CaLaC4 [I41/amd] by r2SCAN => spectral width of the transparent region above the lowest plasmon frequency 0.90 eV, width of the hyperbolic energy window 0.19 eV, chroma in the L*a*b* color space 48, lightness L* 50, red–green coordinate a* 33, b* color value (+ yellow, − blue) 34
Bi1 O6 Sn1 Sr2 [P2_1/c, #14] by r2SCAN => ΔHf -2.2 eV atom⁻¹
K8Na6Cu30Au15 [P4/mmm], wavelength: 633, thickness: 10 by r2SCAN => reflectance contrast between polarisations at 633 nm 0 points, a* minus b* in the CIE L*a*b* colour space 11
In16 O17 [I-4m2, #119], (102) surface by r2SCAN (remark: may be polar) => surface energy per unit area 0.8 J/m^2
LaAcO2Te [Cmcm] by Meep, on r²SCAN+rVV10 with the gap of HSE06 => metalens zone efficiency at 532 nm 67 %
Cu2 O9 Sr6 [P4/mnc, #128], temperature: 300 by Boltzmann equation in PET-MAD, on a structure that the potential relaxed and DFT didn't => proportion of lattice thermal conductivity due to interband phonon tunnelling at room temperature (Boltzmann transport, machine-learned interatomic potential) 41.68 %, fractional four-phonon scattering rate Γ4/Γ_tot of heat-carrying phonons at room temperature from the Boltzmann transport equation (BTE) using an ML interatomic potential 22.3 %, phonon MFP at 50% of cumulative κL at room temperature from the Boltzmann transport equation with an MLIP 1.4 nm, κph(300 K) along a from Boltzmann transport with a machine-learned force field 1.13 W/(m K), κ_lat along the b axis at room temperature from the phonon Boltzmann equation with a machine-learned potential 1.13 W/(m K), lattice thermal conductivity along [001] at room temperature obtained by solving the BTE with MLIP force constants 1.07 W/(m K)
Po2 Te3 Zr1 [Cmcm, #63] by HSE06 with spin-orbit coupling => SOC-included electronic gap at the HSE06 level 0.14 eV, HSE06 topological band gap 0.14 eV
Li3CaB6C6 [P-31m] by r2SCAN => energy above the convex hull of competing phases 61 meV per atom, density of states at the Fermi level 0.19 per eV per atom
Lu2Cu3FeO6 [C2/m] by r²SCAN+U => ΔHf -2.2 eV atom⁻¹
Cd1 Te3 [C2/c, #15], temperature: 300 by r²SCAN+rVV10 => κL,c(300 K) from DFT (r2SCAN) + phonon BTE 0.49 W/(m K)
N8 Sc1 Zr6 [Fm-3m, #225] by isotropic Eliashberg theory in r²SCAN => superconducting critical temperature Tc (isotropic Migdal–Eliashberg, r2SCAN, with any spin–orbit coupling correction) 1.9 K
O4 Sc4 Se3 [Amm2, #38] by r2SCAN => net spin moment 0.0 μB per atom